First-principles data

[RPBE on rescaled rev-vdW-DF2 geometries] substitutional Sc at the Si site 2.6 Å below the Si-terminated (011) surface of MnP-type RhSi, lattice constants ordered b < a < c (remark: the same calculation in rev-vdW-DF2 missed its lab check on pure metals): substitution energy (Sc taken from solid Sc, Si returned to solid Si) = 0.19 eV, segregation energy (from the like site 4.2 Å deep, negative if this site is favored) = -0.87 eV
[r2SCAN+rVV10] α-cristobalite SiO₂(101) at a hydroxyl coverage of 4.9 nm⁻² (one OH per silanol Si), reaction O-Si(OEt)3* + NH2 → O-Si(OEt)2(OCHMe)* + NH3 (hydrogen abstraction by a radical; following O-H* + Si(OEt)4 → O-Si(OEt)3* + EtOH; the grafted Si is bonded to one O of the surface), slab area 1.63 nm² per cell (remark: not checked against measurements; no other adsorption site was searched): adsorption energy before reaction (negative if bound) = -0.15 eV
[DFT-r2SCAN] O vacancy near the interface of monoclinic HfO₂(001) on amorphous SiO₂, 2.0 Å from interface 1 on the amorphous SiO₂ side (remark: one site in one model; a metastable level in HSE06; the same calculation in HSE06 missed its lab check): transition level above valence band of monoclinic HfO2 (+2/+1) = 3.43 eV
[DFT-HSE06] an O vacancy near the interface of amorphous Y2O3 on amorphous SiO2, 0.7 Å into the amorphous Y2O3 from interface 1, total charge 0, reaction: the O vacancy + H2 → 2 H on its cations (remark: one path at one site in one model; the H2 is bound to the site; not checked against measurements): energy of the initial state relative to the neutral site alone and H2 in the gas = 0.90 eV, energy of the transition state relative to the neutral site alone and H2 in the gas = 0.97 eV, energy of the final state relative to the neutral site alone and H2 in the gas = -0.37 eV
[HSE06 on r2SCAN geometries] amorphous oxide with a metal composition of In:Ga:Zn = 1:4:1, O atom (bonded to 2 In, 1 Ga and 1 Zn; 3.23 Å from the defect) at interstitial H (charge -1; as a hydroxyl; nearest metals Ga at 2.2 Å, Ga at 2.7 Å, Ga at 2.7 Å, Ga at 2.8 Å and In at 3.0 Å) (remark: such values missed their lab check; a learned potential made the glass; metals trap two of the electrons, and in HSE06 such forms are almost never as stable as charge +1; includes a lasting rearrangement of the glass): quadrupole coupling C_Q of ¹⁷O = -3.07 MHz
[DFT-r2SCAN] amorphous In-Zn oxide (In:Zn = 5:1), O atom (bonded to 3 In and 1 Zn; 3.18 Å from the defect) at interstitial H (charge +1; as a hydroxyl; nearest metals In at 2.6 Å, In at 2.6 Å, In at 2.6 Å, In at 2.8 Å and Zn at 2.8 Å) (remark: such values missed their lab check; a learned potential made the glass; includes a lasting rearrangement of the glass): quadrupole coupling C_Q of ¹⁷O = -2.29 MHz, field-gradient asymmetry η = 0.10
[TASK on r2SCAN geometries] Zn₂SnO₄ (P₄₁₂₂) doped to 1.5×10²¹ cm⁻³ with Si on the Zn sublattice (6.25% of sites), neutral dopants periodically arranged on sites of symmetry 2 with 4-fold oxygen coordination, undoped lattice constants from r2SCAN, SOC omitted (remark: not checked against measurements; another form is close in energy, and other methods may prefer it): shift on doping of the lowest level into which the valence band edge splits = -0.557 eV, spectral weight of the lowest level into which the valence band edge splits = 11 %, shift on doping of the second-lowest level into which the valence band edge splits = 0.014 eV, spectral weight of the second-lowest level into which the valence band edge splits = 67 %
[ωB97M-V//ωB97X-D3(BJ)] reactant complex of the gas-phase protolysis NbH3Cp2 + HCOOH → NbH3(HCOO)Cp + CpH, total electron spin 0 (remark: not checked against measurements): enthalpy at 298 K relative to the separated reactants = -36.4 kJ/mol
[DD-PBE0 on HSE06 geometries] 4H-silicon carbide (P6₃mc, no. 186), Mg_Si–C_Si, 4H polytype, charge 0, spin 1, on the hexagonal site of Si and the quasi-cubic site of Si, about C1 symmetry, nucleus: C with 3 Si at 1.82 to 1.83 Å and 1 Mg at 2.09 Å, 3.12 Å from the atom with the most spin (remark: the ground state is unsure): isotropic ¹³C hyperfine coupling a = 7.04 MHz, axial ¹³C hyperfine coupling b (A∥ = a + 2b) = 8.23 MHz, net spin on the atom (in its Voronoi cell) = 0.168 electrons
[HSE06 ΔSCF] SiO2 on 4H-SiC(1-100), C atom (bonded to 4 Si at 1.87 to 1.89 Å; 3.2 Å from the defect's centre; 3.7 Å into the 4H-SiC from the interface) at a C vacancy (charge 0; 5.6 Å into the 4H-SiC from the interface) in a stack (remark: atoms' shifts narrowly missed their lab check; one small model of the interface): core-level C 1s binding-energy shift (relative to the mean line inside the 4H-SiC without the defect) = -0.11 eV
[DFT-r2SCAN] amorphous Ga-Zn-O with Ga:Zn = 2:1, Ga atom (bonded to 4 O; 3.51 Å from the defect) at an O vacancy (charge 0; the missing O was bonded to 2 Ga and 1 Zn; nearest metals Ga at 1.7 Å, Zn at 1.7 Å, Ga at 2.4 Å, Ga at 3.2 Å and Ga at 3.5 Å) (remark: not checked against measurements; a learned potential made the glass; with the core hole its sign may differ): initial-state Ga 1s binding-energy shift (relative to its element's mean in the defect-free film) = 0.14 eV, initial-state Ga 1s binding-energy shift (relative to the same atom without the defect) = 0.12 eV
[DD-PBE0 on HSE06 geometries] c-silicon, Sb_Si–Au_Si, charge +1, spin 1/2, about Cs symmetry, nucleus: Au with 3 Si at 2.41 to 2.42 Å and 1 Sb at 2.61 Å, part of the defect, 2.42 Å from the atom with the most spin (remark: the ground state is unsure): net spin on the atom (in its Voronoi cell) = 0.158 electrons
[ωB97M-V/SMD//B3LYP-D4 with no outer waters and a literature proton hydration energy] aqueous-phase conversion of [Ru(C₂H₄NO₂)₂(H₂O)₂]⁺ to [Ru(C₂H₄NO₂)₂(OH)(H₂O)] with release of H⁺, ligand, in any protonation state: glycinate (remark: this method missed its lab check; the method's mean absolute error on like measurements is 4.1 log units): pKa at 25 °C = 1.8, standard Gibbs energy of reaction at 25 °C = 10.1 kJ/mol
[ωB97M-V//ωB97X-D3(BJ)] oxidative addition reaction RuCl₂(CO)₂ + SiH₂Cl₂ → RuH(SiHCl₂)Cl₂(CO)₂ in the gas phase (remark: this method missed its lab check on transition metals' reaction enthalpies; a species has a lower, rearranged form; a species has a lower isomer): reaction enthalpy at 298 K = -41.9 kJ/mol, Gibbs energy of reaction at 100 °C and 1 bar = 23.6 kJ/mol, Gibbs energy of reaction at 200 °C and 1 bar = 41.7 kJ/mol, Gibbs energy of reaction at 300 °C and 1 bar = 59.5 kJ/mol, Gibbs energy of reaction at 400 °C and 1 bar = 77.3 kJ/mol
[rev-vdW-DF2] atomic H on the ferromagnetic Co(0001) surface, the most weakly bound atom of an adsorbed layer of 14.7 H atoms/nm² (7 per cell), with the others left on the surface, most stable site: largest displacement of a host atom (in the cell, from all its H atoms together) = 0.04 Å, strain energy of the host lattice (in the cell, from all its H atoms together) = 0.04 eV
[RPBE on r2SCAN geometries] cubic hafnium carbide (Fm3̄m, no. 225), solute Ge atoms, chemical potentials bounded by the elemental phases or spontaneous vacancy formation, competing compounds not considered (remark: not checked against measurements): equilibrium activation energy of diffusion as an interstitial, from its most stable site (Hf-rich) = 7.23 eV, equilibrium activation energy of diffusion as an interstitial, from its most stable site (C-rich) = 6.11 eV